Calculated properties

MEAM (force field) gives CrFe$_{3}$ (P-6m2) a lowest zone-center optical phonon frequency (negative if imaginary) of 83.85 cm^-1. MACE-MPA-0 (machine-learned potential) predicts that ZnSiPSb (Cc) has a B$_{0}$ of 68 GPa. DFT (r2SCAN) gives Mo2IrAg2Pt3 (Pmm2) (-3% uniaxial strain along [001]) an a of 2.772 Å, a unit-cell parameter b of 4.612 Å, a c lattice constant of 9.563 Å, a ρ of 16.09 g/cm3, a ⟨d$_{NN}$⟩ of 2.755 Å and a minimum first-shell coordination distance d$_{min}$ of Pt of 2.757 Å. BEEF-vdW gives Ni$_{8}$CuRhAl$_{10}$ (I4/mmm) (+4.5% biaxial strain in the (001) plane, other dimensions held) a near-Fermi-level density of states (DOS, window half-width ≈ 0.4 eV) of 0.452 states/eV per atom. PET-OMat-S (machine-learned potential) predicts that IrNi$_{3}$Cu$_{2}$ (P-3m1) has a Hill-averaged shear modulus G$_{H}$ of 79.97 GPa, an isotropic Young's modulus in the Voigt–Reuss–Hill (VRH) scheme of 211.1 GPa, an elastic constant C$_{11}$ of 333.3 GPa, an elastic constant C$_{12}$ of 137.6 GPa, an elastic constant C$_{13}$ of 118.5 GPa and an elastic constant C$_{33}$ of 341.4 GPa. SevenNet-0 (machine-learned potential) gives V$_{6}$Cu$_{3}$Ag (Amm2) (+1% biaxial strain in the (100) plane) (remark: doubtful: it relaxed to a cell whose proportions differ from the given one's by over 8%) an E$_{strain}$ of 1.814 meV per atom and a direction-averaged in-plane stress σ$_{ip}$ (positive for tension) of 2.087 GPa. DFT (r2SCAN) gives SrCoPdO$_{6}$ (P-31m) (+1% uniaxial strain along [0001]) a cell volume per atom of 13.1 Å³ per atom. HSEsol gives PbO$_{2}$ (I4$_{1}$/amd) (+2% biaxial strain in the (100) plane) (remark: doubtful) a calculated minimum direct band gap of 1.312 eV. hybrid DFT (HSE06) predicts that Mn2CAs2O2 (C2/m) has a calculated E$_{g}$ of 0.00 eV. DFT (LDA) gives SnSi5Ge6 (C222) a cell volume per atom of 22.1 Å³ per atom. rSCAN gives Pd$_{2}$In$_{3}$ (P-3m1) (+2.4% biaxial strain in the (0001) plane, other dimensions held) a near-Fermi-level density of states (DOS, window half-width ≈ 0.2 eV) of 0.298 states/eV per atom. rMS-RPBEl gives LuAlC (Cmcm) a near-Fermi-level density of states (DOS, window half-width ≈ 0.2 eV) of 0.116 states/eV per atom.